Ta3B2 (tantalum boride), (101) slab, about 9 Å thick, with hafnium in place of the outermost tantalum / hybrid DFT (HSE06) / workfunction 3.54 eV
ScNiGa2 (Cmcm), (010) surface, 14.2 Å film / DFT (PBEsol) / workfunction 3.53 eV
GeTaTe4, isolated sheet / DFT (r2SCAN) / workfunction 4.51 eV
Mg4La2PtCu intermetallic (Amm2), (010) surface, film thickness 10.8 Å / r2SCAN+SOC / workfunction 3.22 eV
SrCaNb2O6 (strontium calcium niobium oxide) (I-42m), (100) surface, film thickness 11.2 Å / DFT (r2SCAN) / workfunction 2.51 eV
PdNiCu4, (110) film, about 9 Å thick, with Au for the outermost Cu / HLE17 / workfunction 5.75 eV
MgYSc intermetallic (P4/nmm), (100) surface, film thickness 5.0 Å / DFT (r2SCAN) / workfunction 3.17 eV
YScRhPt intermetallic (P4mm), (110) surface, film thickness 11.7 Å / EV93 / workfunction 3.13 eV
ScNiSi3 (Cmmm), (100) surface, 5.7 Å film / DFT (PBEsol) / workfunction 4.64 eV
CuS2Se3Y6 (010) (C2/m), film thickness 17.8 Å / DFT (LDA) / workfunction 3.07 eV
MgSc2Ir intermetallic (Fm-3m), (110) surface, film thickness 7.0 Å / BLYP / workfunction 3.02 eV
YPtP (yttrium platinum phosphide) (P-6m2), (11-20) surface, film thickness 12.2 Å / DFT (r2SCAN) / workfunction 4.04 eV
O4SbV (001) (P21/c), film thickness 7.7 Å / WC (remark: not the ground state) / workfunction 4.95 eV
Ti5Ru3 intermetallic (P4/mmm), (110) surface, film thickness 10.8 Å / SOGGA / workfunction 4.34 eV
B20 GaPd (001), film thickness 9.8 Å / N12 / workfunction 4.14 eV
La2Au4Ag3 intermetallic (Fmmm), (001) surface, film thickness 14.5 Å / hybrid DFT (HSE06) / workfunction 3.72 eV
SrPtIn, (001) film, about 14 Å thick (on the ordered crystal's own axes), with Cu for the outermost Pt / HISS / workfunction 3.39 eV
Mg2Pd3Sb (magnesium palladium antimonide) (P-3m1), (11-20) surface, film thickness 4.5 Å / DFT (PBEsol) (remark: doubtful) / workfunction 4.10 eV
V2Au intermetallic (C2/m), (001) surface, film thickness 17.7 Å / DFT (PBEsol) / workfunction 4.72 eV
InSe2 (indium selenide), neutral Se-on-In antisite in a sheet, 24-atom simulation cell / MS0 (remark: doubtful) / workfunction 5.79 eV
PtPd2Al intermetallic (I4/mcm), (101) surface, film thickness 11.1 Å / r2SCAN+SOC / workfunction 4.96 eV
CHf2Se (11-20) (R3m), film thickness 10.1 Å / DFT (r2SCAN) / workfunction 3.84 eV
YCoGe2 (yttrium cobalt germanide) (Cmcm), (100) surface, film thickness 10.2 Å / optB86b-vdW / workfunction 4.30 eV
Zr5AlPb2 intermetallic (I4/mcm), (101) surface, film thickness 9.9 Å / DFT (PBEsol) / workfunction 3.72 eV
InSnBi intermetallic (I4mm), (100) surface, film thickness 7.2 Å / SOGGA / workfunction 3.81 eV
TiCoSi4 (titanium cobalt silicide) (R-3m), (11-20) surface, film thickness 5.4 Å / SCAN+rVV10 / workfunction 4.60 eV
CoCu3In6 (P3m1), (11-20) surface, 4.5 Å film / DFT (PBEsol) / workfunction 4.28 eV
La3Ni2Ge2 (lanthanum nickel germanide) (Immm), (100) surface, film thickness 4.3 Å / DFT (PBEsol) / workfunction 3.32 eV
Sr4S3 (strontium sulfide) (R-3m), (10-11) surface, film thickness 3.6 Å / r2SCAN+SOC / workfunction 2.67 eV
NiAu4 (I4/m), (110) surface, 8.9 Å film / DFT (PBEsol) / workfunction 5.20 eV
MgIrGe (magnesium iridium germanide) (P4/nmm), (100) surface, film thickness 12.2 Å / DFT (PBEsol) (remark: doubtful: the k-mesh, or the interpolation on it, may be too coarse) / workfunction 4.33 eV
Nb2WMo intermetallic (P4/mmm), (110) surface, film thickness 6.8 Å / DFT (PBEsol) / workfunction 4.70 eV